Within harmonic transition-state theory on rev-vdW-DF2, the reaction Ru(C2H5)Cp(CO)2* + O* → Ru(C2H5)Cp(CO)* + CO2* on Ru(0001) precovered with 5.0 O per nm² (1.59 nm² cell) (remark: this method missed its lab check on clean surfaces' barriers; the barrier may be too low, as DFT didn't follow the whole path; DFT didn't follow the whole path; may be too fast, as any rise to the separated fragments isn't counted) is found to have a log₁₀(k1/s⁻¹), forward step, per site with θ = 1 for each adsorbed reactant, T = 200 °C of -3.5, a log₁₀(k1/s⁻¹), forward step, per site with θ = 1 for each adsorbed reactant, T = 300 °C of -0.8 and a log₁₀(k1/s⁻¹), forward step, per site with θ = 1 for each adsorbed reactant, T = 400 °C of 1.2.